{"compound": "ordered MoS₀.₂₅Te₁.₇₅", "space_group": "No. 8", "system": "+2% equibiaxial strain in (001)", "method": "rev-vdW-DF2", "calculated band gap [eV]": 0.6}
{"compound": "tantalum(V) oxide (Ta₂O₅)", "space_group": "No. 65", "method": "PBE0", "calculated band gap [eV]": 3.9, "experiment": "Ta2O5 (phase not stated): band gap = 4.0 eV"}
{"compound": "HgZn4S3Se2", "space_group": "Cm", "system": "-1% biaxial strain in the (0001) plane", "method": "WC", "calculated band gap [eV]": 0.1}
{"compound": "HfZrS₂TeSe", "space_group": "No. 6", "system": "-1.2% equibiaxial strain in (001)", "method": "DFT (PBE)", "calculated band gap [eV]": 0.0}
{"compound": "BaIn", "space_group": "Pm-3m", "method": "AM05", "calculated band gap [eV]": 0.0}
{"compound": "Ti₃MoN₂", "space_group": "No. 44", "system": "-2% equibiaxial strain in (100)", "method": "DFT (r2SCAN)", "calculated band gap [eV]": 0.0}
{"compound": "cubic perovskite SrVO₃", "system": "FM", "method": "hybrid DFT (HSE06)", "calculated band gap [eV]": 0.0}
{"compound": "Ca₃O₂Se", "space_group": "No. 139", "method": "vdW-DF-cx", "calculated band gap [eV]": 2.3}